At the r²SCAN+rVV10 level, a surface O atom (bonded to H and Si, and to La of the adsorbate; level with the adsorbate-free surface's top heavy atom) beside the adsorbed product of the step La-O-H* + Hf(NMe2)4 → La-O-Hf(NMe2)3* + HNMe2 (earlier: LaCp3 binds at O-H and loses Cp as CpH, then H2O replaces the grafted group's Cp with OH, releasing CpH (twice)) on hydroxylated α-cristobalite SiO₂(101) (single silanols, 4.9 OH/nm²) (coverage 0.61 per nm²) (remark: the product may have lower forms) shows a d_O-H of 0.97 Å, a d_O-Si of 1.65 Å and a substrate–adsorbate bond distance d(O–La) of 2.76 Å.
According to r²SCAN+rVV10, a surface O atom (bonded to H and Al, and to B of the adsorbate; donating an H bond to O; 0.6 Å above the adsorbate-free surface's top heavy atom) beside intact adsorbed BBr3 on hydroxylated α-Al₂O₃(0001) slab carrying 15.3 bridging OH groups per square nanometer of surface (coverage 0.73 per nm²) (remark: a bond of the surface opens) has a d_O-H of 1.01 Å, a d_O-Al of 2.07 Å, a substrate–adsorbate bond distance d(O–B) of 1.45 Å and a H···A contact length of the donated hydrogen bond (A = O) of 1.69 Å.
According to r²SCAN+rVV10, an O atom (bonded to H and C; donating an H bond to O) of intact adsorbed hexafluoroacetylacetone (enol) on O(2×2)/Ru(0001) surface with hcp-site O at 1/4 ML coverage (coverage 0.99 per nm²) has a d_O-H of 0.98 Å, a d_O-C of 1.32 Å, a H···A contact length of the donated hydrogen bond (A = O) of 1.91 Å and a height h above the top non-H atom of the adsorbate-free slab of 2.4 Å.
At the r²SCAN+rVV10 level, a surface O atom (bonded to H and Si, and to Hf of the adsorbate; 0.1 Å below the adsorbate-free surface's top heavy atom; one of 2 alike) beside the adsorbed product of the step O-H* + HfCl4 → O-HfCl3* + HCl on Si(111), with one OH on each top Si atom (coverage 0.87 per nm²) (remark: an idealized termination; the product may have lower forms) shows a d_O-H of 0.97 Å, a d_O-Si of 1.72 Å and a substrate–adsorbate bond distance d(O–Hf) of 2.32 Å.
According to r²SCAN+rVV10, a surface O atom (bonded to H and 2 Hf; donating an H bond to Br; 0.4 Å below the adsorbate-free surface's top heavy atom) beside reacted HBr (split into Br (on Hf) and H (on O)) on aminated m-HfO₂(001) with 3.8 bridging NH₂/nm² and 3.8 bridging OH/nm² (coverage 0.95 per nm²) (remark: the surface is metastable, as it has a lower form; other products may be lower) has a d_O-H of 0.98 Å, a distance from O to its nearest bonded Hf neighbour of 2.05 Å, a largest bonded O–Hf distance of 2.14 Å and a H···A contact length of the donated hydrogen bond (A = Br) of 2.22 Å.
At the r²SCAN+rVV10 level, a surface O atom (bonded to H and In, and to Ga of the adsorbate; 0.1 Å above the adsorbate-free surface's top heavy atom) beside reacted GaMe3 (split into C2H6Ga (on O) and CH3 (on Ga)) on amorphous InGaZnO4 with 6.9 OH per nm² (coverage 0.86 per nm²) (remark: one small patch, and a learned potential made the glass; the surface is metastable, as it has a lower form; other products may be lower) shows a d_O-H of 0.96 Å, a d_O-In of 2.14 Å and a substrate–adsorbate bond distance d(O–Ga) of 2.03 Å.
At the r²SCAN+rVV10 level, a surface O atom (bonded to H, and to Si of the adsorbate; 2.0 Å above the adsorbate-free surface's top heavy atom) beside reacted SiH2I2 (split into HISi (on Ir and O), OH (with O from the slab, with no bond to the surface) and I (on Ir)) on Ir(111) surface with a 1/4 ML (2×2) oxygen overlayer in fcc hollow sites (coverage 0.98 per nm²) (remark: other products may be lower) shows a d_O-H of 0.96 Å and a substrate–adsorbate bond distance d(O–Si) of 1.64 Å.